Calculated properties

Cu(111) with adsorbed NCHO / rev-vdW-DF2 / minimum adsorbate–surface N–Cu distance: 1.95 angstrom / minimum adsorbate–surface O–Cu distance: 2.09 angstrom / intramolecular N–C bond length of the adsorbed species: 1.34 angstrom / intramolecular C–H bond length of the adsorbed species: 1.11 angstrom / intramolecular C–O bond length of the adsorbed species: 1.27 angstrom